compound  symmetry  functional  DOS within ~0.2 eV of EF [states/eV per atom]  ⟨vF⟩ [10⁵ m/s]
AlGaNAs  Pmm2  revPBE+D3  0.158  4.709